When the (10-10) surface of MoAl5 (P321) (ending in Mo3Al17 over Mo4Al16) is calculated with r2SCAN, the mean tensile surface stress (τ_11 + τ_22)/2 is 0.8 N/m.
When the V4As3 (20-1) surface (C2/m) (terminated by half a layer of V, with VAs beneath) is calculated with r2SCAN, the mean tensile surface stress (τ_11 + τ_22)/2 is 0.5 N/m.
We ran r2SCAN on the (112) surface of CaPdAgGe2 (I-4m2) (ending in Ge over CaPdAg) and found that its mean tensile surface stress (τ_11 + τ_22)/2 is 0.9 N/m.
We ran r2SCAN on the SmRhZn (100) surface (Pnma) (Sm-terminated, with Zn beneath) and found that its mean tensile surface stress (τ_11 + τ_22)/2 is 1.6 N/m.